Simulation summary

crystal & space group & case & functional & remark & result \\
\hline
HfSn$_2$S$_6$ & C2/m & 4.5 GPa & PBE+D3(BJ) & doubtful: the gap is so narrow that the bands may be crossed or inverted & calculated E$_{gap}$ 0.1 eV \\
Ti$_4$AgCu$_3$ & Amm2 & +1% equibiaxial strain in (001) & DFT-PBEsol & - & density of electronic states g(E) within roughly 0.2 eV on either side of the Fermi level 0.608 states/eV per atom; strain energy per atom 1.368 meV per atom; avg. in-plane stress (+ = tension) 1.658 GPa \\